With hybrid DFT (HSE06), we obtain for potassium in an interstitial position in zinc-blende GaSb (with the pure elements as reservoirs) (remark: an unsure finite-size correction; a lower state may be missing; not checked against measurements) a formation energy with the Fermi level at midgap of 1.58 eV, an energetically most favorable charge state, Fermi level halfway between VBM and CBM of 1 e and a formation energy in the +1 charge state with the Fermi level at the valence band maximum of 1.14 eV.

Calculations on argon in an interstitial position in rhombohedral YOF (with the pure elements as reservoirs) with hybrid DFT (HSE06) (remark: a lower state may be missing; not checked against measurements) yield a formation energy with the Fermi level at midgap of 4.86 eV, an energetically most favorable charge state, Fermi level halfway between VBM and CBM of 0.00 e, a formation energy in the +1 charge state with the Fermi level at the valence band maximum of 4.29 eV, a formation energy in the 0 charge state with the Fermi level at the valence band maximum of 4.86 eV and a formation energy in the -2 charge state with the Fermi level at the valence band maximum of 17.77 eV.